Q: What does GGA-PBEsol give for the point defect v_K^0 (next to 4 K and 4 Sb) in cubic potassium antimonide in Fm-3m, No. 225 (32-atom cell)?
A: The mean outward shift of the defect site's first shell of neighbours is -0.535 Å and the largest shift of a host atom is 1.117 Å.

Q: What does GGA-PBEsol give for Zr2CO in P4/mmm?
A: The volume is 12.2 Å³ per atom.